Calculated properties

Si3N4(10-10) (β), bare then modified, 2 N ⟶ 3 O at 3.0 nm⁻², recoil ejection of SiO from the surface, single trajectory, E_recoil = 20.83 eV, SiO with its bridging ligands kicked collectively along the outward normal, 1 Si–N + 2 Si–O + 1 O–Si bonds to the surface, Si depth 1.04 Å below the top atom, cell area 1.32 nm², 0 K | r²SCAN molecular dynamics | magnetic moment enclosed by the atom-centred spheres of the SiO at a simulation time of 83.52 fs 0.36 μB | magnetic moment enclosed by the atom-centred spheres of the SiO at a simulation time of 108.26 fs 0.11 μB